DFT results

| Formula | Symmetry | Theory | Result |
|---|---|---|---|
| Br$_{6}$Mn$_{2}$Tl | P-31m | r²SCAN+U+rVV10 | VB1–VB2 splitting in the spin channel of the VBM 0.18 eV |
| Br$_{6}$Cs$_{2}$MnSr | P-3m1 | r²SCAN+U+rVV10 | VB1–VB2 splitting in the spin channel of the VBM 0.10 eV |
| Ba2Ni(BO3)2 | C2/m | r²SCAN+U | VB1–VB2 splitting in the spin channel of the VBM 0.02 eV |
| B$_{2}$CoO$_{16}$S$_{4}$ | P2$_{1}$/c | r²SCAN+U | VB1–VB2 splitting in the spin channel of the VBM 0.03 eV |
| Tl$_{2}$Mn(SeO$_{4}$)$_{2}$·6H$_{2}$O | P2$_{1}$/c | r²SCAN+U | VB1–VB2 splitting in the spin channel of the VBM 0.00 eV; energy separation between the spin-up and spin-down valence-band maxima 1.30 eV |
| GdO(OH) | P21/m | r²SCAN | VB1–VB2 splitting in the spin channel of the VBM 0.29 eV |
| Cr$_{2}$Se$_{9}$ | C2/c | r²SCAN+rVV10 | VB1–VB2 splitting in the spin channel of the VBM 0.00 eV |
| MgFeRhO4 | P4122 | r²SCAN+U | VB1–VB2 splitting in the spin channel of the VBM 0.00 eV |
| Am$_{2}$Fr$_{2}$O$_{7}$Ra | I4/mmm | r²SCAN | VB1–VB2 splitting in the spin channel of the VBM 0.00 eV |
| C24H26CuO4 | P-1 | r²SCAN+rVV10 | VB1–VB2 splitting in the spin channel of the VBM 0.35 eV; energy separation between the spin-up and spin-down valence-band maxima 0.27 eV |
| Ba$_{2}$LaSe$_{5}$Zn | Cmc2$_{1}$ | r²SCAN+rVV10 | VB1–VB2 splitting in the spin channel of the VBM 0.00 eV |
| MoO$_{5}$U | Pcca | r²SCAN+U | VB1–VB2 splitting in the spin channel of the VBM 0.00 eV |
| LaNiF5 | C2/c | r²SCAN+U | VB1–VB2 splitting in the spin channel of the VBM 0.00 eV |
| BaCrTeO6 | C2 | r²SCAN | VB1–VB2 splitting in the spin channel of the VBM 0.20 eV |
| Np$_{3}$O$_{12}$PuRb$_{4}$ | Fmmm | r²SCAN | VB1–VB2 splitting in the spin channel of the VBM 0.00 eV |
| Cl$_{6}$KMgU | P-31c | r²SCAN+U | VB1–VB2 splitting in the spin channel of the VBM 0.00 eV |
| K$_{2}$NpRbS$_{4}$ | P2/m | r²SCAN+rVV10 | VB1–VB2 splitting in the spin channel of the VBM 0.23 eV |
| C$_{24}$H$_{22}$Cl$_{2}$CoN$_{6}$O$_{2}$ | P-1 | r²SCAN+rVV10 | VB1–VB2 splitting in the spin channel of the VBM 0.03 eV; energy separation between the spin-up and spin-down valence-band maxima 0.32 eV |
| Fe$_{4}$GeO$_{8}$ | C2/m | r²SCAN+U | VB1–VB2 splitting in the spin channel of the VBM 0.00 eV |
| monoclinic Rb2KYbF6 | #14 | r²SCAN | VB1–VB2 splitting in the spin channel of the VBM 0.00 eV; energy separation between the spin-up and spin-down valence-band maxima 0.98 eV |
| KO$_{6}$RuTe | P312 | r²SCAN | VB1–VB2 splitting in the spin channel of the VBM 0.11 eV |
| BaF$_{8}$K$_{2}$U | I-4m2 | r²SCAN+U | VB1–VB2 splitting in the spin channel of the VBM 0.04 eV |
| AgCrO$_{6}$Te | Cc | r²SCAN | VB1–VB2 splitting in the spin channel of the VBM 0.06 eV |
| Ba$_{3}$NpO$_{9}$Sc$_{2}$ | P-3m1 | r²SCAN | VB1–VB2 splitting in the spin channel of the VBM 0.24 eV; energy separation between the spin-up and spin-down valence-band maxima 0.23 eV |